r2SCAN+D3(BJ) gives In on the Sn site (next to 2 S and 4 Se) in GeS3Se5Sn3 in Pm (1 of 6 replaced) a lattice constant a of 6.378 Å, a lattice constant b of 3.700 Å, a lattice constant c of 12.37 Å, a mean distance from the doped site to its 6 nearest neighbours of 2.686 Å and a change in volume per atom of 0.011 %.

DFT (PBEsol) gives Cs2ScAgF6 in Fm-3m a calculated band gap of 3.53 eV.

PET-MAD-S 1.6 (machine-learned potential) gives Al2In3N6Sc in P31m a bulk modulus of 163 GPa.

mBEEF gives AsLi6Sb in P-6m2 (remark: doubtful: it includes the strain energy of another functional's geometry) a formation energy of -0.76 eV per atom.

DFT-LDA gives Sc4Ge2Sb in I-42d a density of states within about 0.4 eV of the Fermi level of 0.762 states/eV per atom.

DFT (PBEsol) gives a neutral Cu-on-Zr antisite defect in CaCu2Zr in P4/mmm (relative to the pure elements, supercell of 32 atoms) a formation energy of 0.95 eV.

hybrid DFT (HSE06) gives Ir on the Al site (next to 1 N) in Al6C3N2 in R-3m (1 of 24 replaced) (remark: doubtful: the moment doesn't fit the electron count, so bands are partly filled on this k-mesh) a calculated widest gap near the Fermi level of 1.876 eV, a calculated gap between filled and empty levels of 0.000 eV, a net spin moment of the cell of 1 μB and a largest spin moment on one atom of 0.317 μB.

v2-sregTM predicts that Sc2Te in P4/nmm has a density of states within about 0.4 eV of the Fermi level of 0.884 states/eV per atom.

r2SCAN+SOC gives a neutral Pt monovacancy (next to 5 Pd and 7 Pt) in Pd3Pt4 in Immm (35-atom simulation cell, Pd-rich chemical potentials) (remark: doubtful: it includes the strain energy of another functional's geometry) a formation energy of 1.01 eV.

PET-MAD-S 1.6 (machine-learned potential) predicts that Ga2BAs2Sb in Imm2 has an elastic Debye temperature of 377.5 K.

DFT (PBEsol) gives a neutral Mg monovacancy (site 3 of 3) in FeMg6O8V in P4/mmm (relative to the pure elements, supercell of 32 atoms) a formation energy of 2.10 eV.

DFT (r2SCAN) predicts that Sr2Pt4GaAl3 in C222 has a density of states within about 0.4 eV of the Fermi level of 0.441 states/eV per atom.

r2SCAN+D3(BJ) gives IrLa2NaO6 in P2_1/c a largest spin moment on one atom of 0.967 μB.

PET-OMat-S (machine-learned potential) predicts that CuFe2HfZr in Cc has a volume of 15.5 Å³ per atom.

DFT (PBEsol) gives Al2CaGa in Pnma a density of states within about 0.4 eV of the Fermi level of 0.344 states/eV per atom.

PBEsol+DMFT predicts that the (110) surface of Heusler MgNi2In in Fm-3m (4.3 Å film) has a largest lasting moment of a d shell in the paramagnet of 0.090 μB, a largest instantaneous moment of a d shell of 0.935 μB and a mass enhancement of the quasiparticles of 1.418.

hybrid DFT (HSE06) gives a neutral N vacancy (site 2 of 6) in Ga3Al4BN8 in Cm (48-atom cell, from the pure elements) a formation energy of 4.14 eV.

PET-OMat-S (machine-learned potential) gives a neutral Ir vacancy (next to 1 Fe, 7 Ir and 4 Ru) in RuFeIr4 in Pmmm (36-atom cell, from the pure elements) a formation energy of 2.27 eV.

hybrid DFT (HSE06) gives As on the S site (site 1 of 2) in CdS in Pmmn (1 of 12 replaced) (remark: doubtful) a net spin moment of the cell of 0.500 μB and a largest spin moment on one atom of 0.130 μB.

DFT (PBEsol) gives a neutral interstitial C atom in Ag2AlCu in P2/m (relative to the pure elements, supercell of 32 atoms) a formation energy of 2.52 eV.

DFT (PBEsol) predicts that Si on the Ga site (next to 3 As and 1 P) in Al3As5Ga3P in Pmm2 (1 of 6 replaced) has a calculated widest gap near the Fermi level of 0.984 eV and a calculated gap between filled and empty levels of 0.000 eV.

SOGGA gives a neutral interstitial O atom in Au2Cu3Pt in C2/m (periodic cell with 36 atoms) a density of states within about 0.4 eV of the Fermi level of 0.364 states/eV per atom.

DFT (PBEsol) predicts that a neutral O vacancy (site 1 of 3) in BeV2O6 in C2 (36-atom cell) has a net spin moment of the cell of 2 μB.

DFT (r2SCAN) gives a neutral P monovacancy in PV3 in Pm-3n (periodic cell with 32 atoms) (remark: doubtful: the average over energy may be far from the value at the Fermi level itself, and can even change the other way) a density of states within about 0.4 eV of the Fermi level of 0.908 states/eV per atom.